DFT results

| compound | symmetry | case | functional | remark | ΔE_f [eV per atom] | expt. |
|---|---|---|---|---|---|---|
| InAlN2 | P-6m2 | - | PBE+D3(BJ) | doubtful: it includes the strain energy of another functional's geometry | -0.32 | - |
| KEuHfWO6 | F-43m | - | PBEsol | - | -2.77 | - |
| ordered PbZr₀.₅Ti₀.₅O₃ | P4/mmm | started as Cmmm | SevenNet-l3i5 (machine-learned potential) | - | -2.32 | - |
| Ga5AlP6 | Cm | - | PBE+D3 | - | -0.46 | - |
| Ge2SSe | R-3m | - | rev-vdW-DF2 | - | -0.35 | - |
| NiPt₇Si₈ | Pm | - | PBEsol | doubtful: it includes the strain energy of another functional's geometry | -0.70 | - |
| ordered In₀.₅Ga₀.₅Se₀.₅Te₀.₅ | Fmmm | - | r²SCAN | doubtful: it includes the strain energy of another functional's geometry | -0.46 | - |
| lead sulfide | Cmcm | - | MACE-MPA-0 (machine-learned potential) | doubtful: it includes the strain energy of another functional's geometry | -0.50 | PbS (rocksalt, Fm-3m): formation enthalpy = -98.3 kJ/mol (300 K) |
| inverse Heusler Mn2CoSi | F-43m | - | PBE | doubtful | -0.38 | - |
| NaRu₃Si₂ | P6/mmm | - | r²SCAN | doubtful: it includes the strain energy of another functional's geometry | -0.08 | - |
| ordered Hf₀.₅Zr₀.₅ | R-3m | - | PBE | doubtful: it includes the strain energy of another functional's geometry | 0.07 | - |
| AgAlZr2O6 | P4/mmm | - | PBE | - | -2.02 | - |
| GdCo₂Pb₉ | P6/mmm | - | PBE+U | - | 0.26 | - |
| ordered Mg₀.₅Hg₀.₅WO₄ | P2 | - | PBEsol | - | -2.03 | - |
| TiNiSi4 | Amm2 | - | r²SCAN | doubtful: it includes the strain energy of another functional's geometry | -0.13 | - |
| In2ScAlO6 | P4/mmm | - | PBE | doubtful: it includes the strain energy of another functional's geometry | -1.77 | - |